First-principles data

Compound & Case & Theory & Remark & Initial-state O 1s binding-energy shift (relative to its element's mean in the defect-free film) [eV] & Initial-state O 1s binding-energy shift (relative to the same atom without the defect) [eV] \\
\hline
amorphous In-Ga-Zn oxide (In:Ga:Zn = 1:2:1) & O atom (neighbours Ga at 1.80 Å (which has 4 O), Ga at 1.85 Å (4 O), Zn at 2.11 Å (4 O); 2.68 Å from the defect) at an O vacancy holding one H (charge -1; as H on metal; the missing O was bonded to 2 Ga and 1 Zn; nearest metals Ga at 1.4 Å, Ga at 2.1 Å, Zn at 2.6 Å, Ga at 2.9 Å and Ga at 3.1 Å) & DFT (r2SCAN) & not checked against measurements; a learned potential made the glass; it may ionize in a larger cell; metals trap two of the electrons, and in HSE06 such forms are almost never as stable as charge +1; without the cell's charged background, about 0.2 eV higher per unit of positive charge; with the core hole its sign may differ & -0.45 & -1.04 \\
amorphous In-Ga oxide (In:Ga = 2:1) & O atom (bonded to 1 In and 3 Ga; to 3 Ga without the defect; 2.60 Å from the defect) at interstitial H (charge -1; as H on metal; nearest metals In at 1.9 Å, In at 1.9 Å, Ga at 2.3 Å, In at 3.2 Å and Ga at 3.3 Å) & DFT (r2SCAN) & not checked against measurements; a learned potential made the glass; usually not the lowest form at this charge; without the cell's charged background, about 0.2 eV higher per unit of positive charge; with the core hole its sign may differ & 0.51 & -0.06 \\